{"compound": "LiAs₃O₈", "space_group": "C2/m", "method": "HSE06", "calculated band gap [eV]": 3.17}
{"compound": "Sc₂W₂BC₂", "space_group": "P1", "system": "(001)-plane biaxial strain: +0.8%", "method": "HSE06", "calculated band gap [eV]": 0.00}
{"compound": "SnGeTe₃", "space_group": "P3̄1m", "system": "(0001)-plane biaxial strain: -3%", "method": "HSE06", "calculated band gap [eV]": 0.00}
{"compound": "C11b NbSi₂", "space_group": "I4/mmm", "system": "+4.5% [100]/[001] shear strain", "method": "HSE06", "calculated band gap [eV]": 0.00, "observed": "unstrained NbSi2 (P6222): band gap = 0 eV (a metal, no gap)"}
{"compound": "ordered Cd₀.₂₅Hg₀.₇₅S₀.₇₅Te₀.₂₅", "space_group": "R3m", "method": "HSE06", "calculated band gap [eV]": 0.52}
{"compound": "Sn₆H₁₆O₄P₂", "space_group": "P1̄", "method": "GAM", "calculated band gap [eV]": 2.27}
{"compound": "C8H7NO2", "space_group": "P21", "method": "HSE06+D3(BJ)", "calculated band gap [eV]": 3.40}
{"compound": "ordered TiS₁.₅Te₀.₅", "space_group": "P3m1", "system": "external pressure of 6 GPa", "method": "HSE12s", "calculated band gap [eV]": 0.00}